DFT results

- hexagonal C1 Si1 (P6_3mc, No. 186), B on C's site at the C core of the basal 90° Shockley partial, 4H polytype, Burgers vector 1/3⟨1-100⟩, line along ⟨11-20⟩, glide plane (0001), core structure: glide set, with the single-period reconstruction, one defect per 12.3 Å of line: HSE06 on r2SCAN geometries (remark: not checked against measurements) stable q (core site, EF − EV = Eg/2) -1 e, thermodynamically stable defect charge state in bulk, midgap Fermi level -1 e, core-site defect level (+1/0) above bulk Ev 0.76 eV, core-site defect level (0/-1) above bulk Ev 1.41 eV, +1/0 charge-state transition energy in the bulk crystal, away from the dislocation, referenced to the bulk valence band edge 0.01 eV, 0/-1 charge-state transition energy in the bulk crystal, away from the dislocation, referenced to the bulk valence band edge 0.59 eV
- interstitial Al in amorphous La2O3, EF at midgap: PBEsol on r2SCAN geometries (remark: not checked against measurements; a learned potential made the glass; this method may prefer other sites) most stable charge state 3 e
- La atom dissolved interstitially in amorphous SiBCN with 8% H content, EF at midgap: r2SCAN+rVV10 on r2SCAN geometries (remark: not checked against measurements; the glass is a bond-switching model; the guest binds to a flaw of the glass in some cells) most stable charge state 1 e
- an extra Al atom in amorphous Nb2O5, Fermi level at mid-gap: HSE06 on r2SCAN geometries (remark: not checked against measurements; a learned potential made the glass) most stable charge state 3 e
- K atom dissolved interstitially in amorphous SiBCN with 8% H content, EF at midgap: DD-PBE0 on r2SCAN geometries (remark: not checked against measurements; the glass is a bond-switching model; the guest binds to a flaw of the glass in some cells) most stable charge state 1 e
- extra Rb atom in organosilicate glass (SiCOH) with CH2 as a quarter of its bridges, EF at midgap: r2SCAN+rVV10 on r2SCAN geometries (remark: not checked against measurements; the glass is a bond-switching model) most stable charge state 1 e
- cubic Ge (Fd-3m, No. 227), C on Ge's site at the 90° Shockley partial, Burgers vector 1/6⟨112⟩, line along ⟨110⟩, glide plane (111), core structure: glide set, with the double-period reconstruction, one defect per 16.1 Å of line: HSE06 on r2SCAN geometries (remark: not checked against measurements; an electronic state is unsure) stable q (core site, EF − EV = Eg/2) 0.00 e, thermodynamically stable defect charge state in bulk, midgap Fermi level 0.00 e
- interstitial In in amorphous InGaZnO4, EF at midgap: DD-PBE0 on r2SCAN geometries (remark: not checked against measurements; a learned potential made the glass) most stable charge state 3 e
- an extra Mo atom in amorphous SiBCN with 8% H, Fermi level at mid-gap: r2SCAN (remark: not checked against measurements; the glass is a bond-switching model; no lower charge was tried; the guest binds to a flaw of the glass in some cells) most stable charge state 0.00 e
- extra Ru atom in organosilicate glass (SiCOH) with one methyl group to each Si, EF at midgap: DD-PBE0 on r2SCAN geometries (remark: not checked against measurements; the glass is a bond-switching model; a higher charge may be more stable; this method may prefer other sites) most stable charge state 1 e
- an extra Ca atom in amorphous InGaZnO4, Fermi level at mid-gap: PBEsol on r2SCAN geometries (remark: not checked against measurements; a learned potential made the glass) most stable charge state 2 e
- interstitial Na in amorphous LaAlO3, EF at midgap: PBEsol on r2SCAN geometries (remark: not checked against measurements; a learned potential made the glass) most stable charge state 1 e
- an extra Sc atom in amorphous Si3N4, Fermi level at mid-gap: r2SCAN (remark: not checked against measurements; a learned potential made the glass; the guest binds to a flaw of the glass in some cells) most stable charge state 1 e
- interstitial K in amorphous WO3, EF at midgap: HSE06 on r2SCAN geometries (remark: not checked against measurements; a learned potential made the glass) most stable charge state 1 e
- interstitial Na in amorphous CaMgSi2O6, EF at midgap: r2SCAN+rVV10 on r2SCAN geometries (remark: not checked against measurements; a learned potential made the glass) most stable charge state 1 e
- interstitial K in amorphous Na2Si2O5, EF at midgap: HSE06 on r2SCAN geometries (remark: not checked against measurements; a learned potential made the glass) most stable charge state 1 e